Simulation summary

The Cl_{Te} defect in CoTeBr [Cm] (1-in-12 replacement) was studied in rVV10 (remark: doubtful), where its substitutional energy equals -0.37 eV.
Within HSE06+D3(BJ), a free-standing 2D crystal of In3Se4 [R-3m] (1-layer) (remark: doubtful: it includes the strain energy of another functional's geometry) is found to have a formation energy of -0.55 eV atom⁻¹.
Cs2K2Na4TeSe3 [Pm] was studied in evGW0@r2SCAN, where its calculated energy gap equals 3.54 eV.
Within MACE-MPA-0 (machine-learned potential), BaRu2O8 [C2/m] is found to have a volume of 18.3 Å^3/atom.
The Bi_{Pb} defect (site 2 of 7) in Pb7S3Se3Te [P1] (1-in-14 replacement) was studied in r2SCAN meta-GGA, where its calculated max. energy gap near E_F equals 0.652 eV and its calculated HOMO-LUMO gap equals 0.000 eV.
Within DFT (PBEsol), a film, in (101) orientation, of CaCl2 (t ≈ 14 Å, outermost Cl atoms replaced with I) is found to have an average nearest-neighbour interatomic distance of 2.752 angstrom, a separation of the outermost nuclei along the surface normal of 13.16 angstrom and a minimum distance d_min from a substitution site to any atom in the rest of the slab of 3.015 angstrom.
The neutral Va_{Ga} defect (site 3 of 3) in In3Ga3As2Sb4 [P3m1] (relative to the pure elements, supercell of 36 atoms) was studied in DFT-LDA (remark: doubtful: it includes the strain energy of another functional's geometry), where its formation energy equals 2.39 eV.
Within HSE06 hybrid DFT, BeHg4Te5 [I-4] is found to have a formation energy of -0.31 eV atom⁻¹.